Computed values

- URuB4 (Cmmm), (010) surface, 9.3 Å film: DFT (r2SCAN) surface energy 2.89 J/m²
- Y₅PdCu₄ (110) surface (P4/mmm, No. 123), 9.7 Å slab: PET-OMAD-S (machine-learned potential) surface energy 0.97 J/m²
- Mg₃Au₄Zn (110) surface (P4/mmm, No. 123), 4.6 Å slab: vdW-DF2 (remark: doubtful: it includes the strain energy of another functional's geometry) surface energy 0.46 J/m²
- PtNi₆Zn₂ (100) surface (C2/m, No. 12), 3.8 Å slab: DFT (r2SCAN) surface energy 1.93 J/m²
- Ta3In (P4/mmm), (110) surface, 12.1 Å film: PET-OMat-S (machine-learned potential) surface energy 1.81 J/m²
- Ta₂NbAsP₂ (010) surface (Amm2, No. 38), 19.9 Å slab: DFT (r2SCAN) surface energy 2.67 J/m²
- Cd₃HgS₂Se₂ (112̄0) surface (R3m, No. 160), 10.5 Å slab: r2SCAN+D4 (remark: doubtful: it includes the strain energy of another functional's geometry) surface energy 0.44 J/m²
- TiRu₂Si (110) surface (Fm3̄m, No. 225), 14.7 Å slab: r2SCAN+SOC surface energy 2.69 J/m²
- MoGeSi (100) surface (P4/nmm, No. 129), 8.5 Å slab: r2SCAN+SOC (remark: doubtful: it includes the strain energy of another functional's geometry) surface energy 2.12 J/m²
- Cd₂Hg₂ZnTe₅ (100) surface (I4̄m2, No. 119), 4.5 Å slab: hybrid DFT (HSE06) surface energy 0.15 J/m²
- ullmannite (NiSbS), (001) slab, 5.9 Å slab: DFT (r2SCAN) surface energy 0.54 J/m²
- CoTi₂Ge₂ (100) surface (P4/mbm, No. 127), 9.1 Å slab: PET-OMat-S (machine-learned potential) surface energy 1.74 J/m²
- YNi₂CuGa₄ (112̄0) surface (R3̄m, No. 166), 6.1 Å slab: DFT (r2SCAN) surface energy 1.24 J/m²
- AlTiTaO6 (P42nm), (100) surface, 4.6 Å film: SevenNet-0 (machine-learned potential) surface energy 0.83 J/m²
- KRhSe₂ (112̄0) surface (R3̄m, No. 166), 9.6 Å slab: rev-vdW-DF2 (remark: doubtful: it includes the strain energy of another functional's geometry) surface energy 0.80 J/m²
- NbRuNiAl (110) surface (F4̄3m, No. 216), 8.6 Å slab: DFT (LDA) (remark: doubtful: it includes the strain energy of another functional's geometry) surface energy 2.21 J/m²
- MnFeCoNi (100) surface (I4̄m2, No. 119), 6.9 Å slab: DFT (PBEsol) (remark: doubtful) surface energy 2.77 J/m²
- CaSnO3 (Cmcm), (110) surface, 6.0 Å film: mBEEF (remark: doubtful: it includes the strain energy of another functional's geometry) surface energy 1.38 J/m²
- Mg2Zr2Ti (I4/mmm), (110) surface, 8.5 Å film: hybrid DFT (HSE06) (remark: doubtful: it includes the strain energy of another functional's geometry) surface energy 1.45 J/m²
- Sc₆Ag₅Sn (001) surface (Immm, No. 71), 21.7 Å slab: rev-vdW-DF2 (remark: doubtful: it includes the strain energy of another functional's geometry) surface energy 1.35 J/m²
- SnTe₂ (110) surface (Pa3̄, No. 205), 10.6 Å slab: vdW-DF3-opt2 (remark: doubtful: it includes the strain energy of another functional's geometry) surface energy 0.30 J/m²
- V₂Co₂Zn (100) surface (P4/mbm, No. 127), 10.1 Å slab: DFT (LDA) (remark: doubtful: it includes the strain energy of another functional's geometry) surface energy 3.43 J/m²
- Li2TlCl3 (Immm), (010) surface, 10.2 Å film: mBEEF (remark: doubtful: it includes the strain energy of another functional's geometry) surface energy 0.12 J/m²
- Ti2NbAl3 (Cmmm), (100) surface, 9.9 Å film: optB86b-vdW (remark: doubtful: it includes the strain energy of another functional's geometry) surface energy 1.95 J/m²
- Y₂ZnSn (010) surface (P2₁/m, No. 11), 8.4 Å slab: DFT (LDA) (remark: doubtful: it includes the strain energy of another functional's geometry) surface energy 1.23 J/m²
- Al₂PAs (100) surface (Pca2₁, No. 29), 13.6 Å slab: sX-LDA (remark: doubtful: it includes the strain energy of another functional's geometry) surface energy 0.79 J/m²
- Al4PAsSb2 (P3m1), (11-20) surface, 10.3 Å film: r2SCAN+SOC (remark: doubtful: it includes the strain energy of another functional's geometry) surface energy 0.56 J/m²
- Pd3AuSn2Sb6 (R-3), (0001) surface, 11.3 Å film: DFT (r2SCAN) surface energy 0.63 J/m²
- CsBH₄ (110) surface (F4̄3m, No. 216), 12.8 Å slab: DFT (LDA) surface energy 0.26 J/m²
- TiCu₂Ga (110) surface (Fm3̄m, No. 225), 8.4 Å slab: mBEEF (remark: doubtful: it includes the strain energy of another functional's geometry) surface energy 1.70 J/m²
- In3P2As (P63mc), (10-10) surface, 10.9 Å film: mBEEF (remark: doubtful: it includes the strain energy of another functional's geometry) surface energy 0.53 J/m²
- Fe4Pt2Pd3 (C2/m), (100) surface, 4.0 Å film: DFT (r2SCAN) surface energy 2.05 J/m²